At the PET-OMat-S (machine-learned potential) level, Al2FeHf2Ir2Mn [P-4m2, #115] shows a lowest Γ-point phonon frequency excluding acoustic modes (imaginary reported as negative) of 98.12 cm⁻¹.
According to CHGNet 0.3.0+D3(BJ) (machine-learned potential), C4H11NO2 [P2_1/c, #14] has a lowest Γ-point phonon frequency excluding acoustic modes (imaginary reported as negative) of 46.92 cm⁻¹.